| formula | symmetry | theory | elastic shear modulus [GPa] | modulus of elasticity in tension [GPa] | Poisson's ratio σ | mass per unit volume [g/cm3] | bulk modulus (K) [GPa] | universal elastic anisotropy (AU) |
|---|---|---|---|---|---|---|---|---|
| strontium gallium germanide Sr₂GaGe | Amm2 | DFT (r2SCAN) | 29.9 | 71.2 | 0.19 | 4.42 | 38.1 | 0.15 |
| zirconium ruthenium silicide Zr₂RuSi₂ | P4/mbm | DFT (r2SCAN) | 90.6 | 232 | 0.28 | 6.78 | 177 | 1.0 |